compound  space group  system  method  enthalpy of formation [eV per atom]  experiment
Pd₂CuAg  P4/mmm, no. 123  -  r2SCAN  -0.1  -
CsC₄Bi₂Se  P2/m, no. 10  -  r2SCAN  -0.3  -
inverse spinel cobalt gallate  Imma, no. 74  -  HSE06  -1.8  -
K₂PaCl₆  P2₁/c, no. 14  -  r2SCAN+rVV10  -2.3  -
Hf2Nb2C3As2  R-3m  -  r2SCAN  -0.7  -
NaPt₄CdB₂  I4̄2m, no. 121  -  r2SCAN  -0.4  -
InRh₁₂Sb₁₀Se₁₃  P1, no. 1  -  r2SCAN+rVV10  -0.6  -
Ra(NO3)2  R-3m  no spin  r2SCAN+rVV10  -1.2  -
HfV₂MoO₁₀  Pmn2₁, no. 31  -  r2SCAN+rVV10  -2.7  -
AlPaS4  I41/amd  -  r2SCAN  -1.5  -
MgHf2TiN4  P-3m1  -  r2SCAN  -1.8  -
LuHfN2  R-3m  -  PBEsol  -2.0  -
NiPt  P4/mmm  -  r2SCAN  -0.1  Pt0.5Ni0.5 (alloy, Fm-3m): formation enthalpy = -9.264 kJ/mol (298 K, solid solution, from solid Pt and Ni)
Gd8V7O24  P-1  -  r2SCAN  -3.3  -
YCo3Ni2  P6/mmm  -  r2SCAN  -0.1  -
ordered Mg₀.₅Cd₀.₂₅Zn₀.₂₅S  Pmn2₁, no. 31  -  r2SCAN  -1.3  -